First-principles data

When MgAg4As2 in R-3m is calculated with r²SCAN, the bulk modulus B0 is 76 GPa.